When a (10-10)-oriented surface of rhombohedral In3Se in R-3m (film 3.4 angstroms in thickness) is calculated with DFT-LDA (remark: doubtful), the work function is 4.47 eV.
We ran DFT (r2SCAN) on a (101) surface slab of Nb4CrSi3 (~9 Å thick, outermost Nb replaced by V) and found that its work function is 4.38 eV.
We ran DFT (PBEsol) on a (110) surface slab of RhNiAl2 (~12 Å thick, outermost Al replaced by Ga) and found that its work function is 4.87 eV.
We ran hybrid DFT (HSE06) on a (100)-oriented surface of monoclinic V2IrTe6 in C2/m (film 9.6 angstroms in thickness) (remark: doubtful) and found that its work function is 5.22 eV.
When a (110)-oriented surface of tetragonal Mg4ZrAg5 in P4/mmm (film 6.8 angstroms in thickness) is calculated with DFT (r2SCAN), the work function is 3.92 eV.
When a (010)-oriented surface of orthorhombic YSc4Hf in Amm2 (film 9.8 angstroms in thickness) is calculated with DFT (PBEsol), the work function is 3.13 eV.
We ran BLYP on the (010) surface of Ru3Ga2Al in Cmmm (19.0 Å film) and found that its work function is 4.13 eV.
We ran DFT (r2SCAN) on the (101) surface of Ir5ZnAl4 in P4/mmm (11.7 Å film) and found that its work function is 3.99 eV.
We ran vdW-DF3-opt2 on a (100)-oriented surface of monoclinic Nb5In2 in C2/m (film 9.9 angstroms in thickness) and found that its work function is 3.98 eV.
When the (100) surface of Cu2GeSeTe2 in Imm2 (8.5 Å film) is calculated with DFT (r2SCAN), the work function is 5.05 eV.
We ran DFT (r2SCAN) on a (111)-oriented surface of cubic Ti6CSb2 in Fm-3m (film 19.1 angstroms in thickness) and found that its work function is 4.02 eV.
We ran hybrid DFT (HSE06) on a (11-20) film of YbZnSn (about 9 Å thick, with Pb for the outermost Sn) and found that its work function is 3.74 eV.
We ran BEEF-vdW on the (10-10) surface of Ni3In in P63/mmc (4.6 Å film) and found that its work function is 4.60 eV.
When a 2D sheet of monoclinic MoReS3Se in Cm (3L) is calculated with r²SCAN+D3(BJ) (remark: doubtful), the work function is 4.27 eV.
We ran DFT-LDA on the (101) surface of Ta4IrCo in P4/mcc (7.8 Å film) and found that its work function is 4.10 eV.
We ran DFT (r2SCAN) on a (010)-oriented surface of orthorhombic Au4CuGa in Cmmm (film 5.4 angstroms in thickness) (remark: doubtful: the k-mesh, or the interpolation on it, may be too coarse) and found that its work function is 4.67 eV.
We ran vdW-DF-cx on a (100)-oriented surface of orthorhombic BaRu2O6 in Pbam (film 9.0 angstroms in thickness) and found that its work function is 4.83 eV.
We ran hybrid DFT (HSE06) on a (010)-oriented surface of monoclinic ordered Hf1.5Zr0.5CN in C2/m (film 6.5 angstroms in thickness) and found that its work function is 3.22 eV.
We ran r²SCAN+D3(BJ) on a (10-10)-oriented surface of hexagonal ZrPtSi in P-62m (film 9.5 angstroms in thickness) and found that its work function is 4.46 eV.
When a (001) film of Ta5Mo2 (about 14 Å thick ({310} on the underlying cubic axes), with Nb for the outermost Ta) is calculated with DFT (r2SCAN), the work function is 3.59 eV.
When a (100)-oriented surface of tetragonal LaIr2GeSi in I4mm (film 16.5 angstroms in thickness) is calculated with hybrid DFT (HSE06), the work function is 4.23 eV.
We ran hybrid DFT (HSE06) on the (001) surface of Ta10W in C2/m (6.2 Å film) and found that its work function is 3.73 eV.
When a (11-20)-oriented surface of eta-Ti3N2 (film 4.5 angstroms in thickness) is calculated with DFT-LDA, the work function is 3.22 eV.
We ran DFT (r2SCAN) on a (11-20)-oriented surface of rhombohedral PtPdNi2 in R-3m (film 4.0 angstroms in thickness) and found that its work function is 4.57 eV.